DFT results

At the r2SCAN+U level, Mn2PbOF4 (space group Imm2) shows a formation energy of -2.50 eV per atom.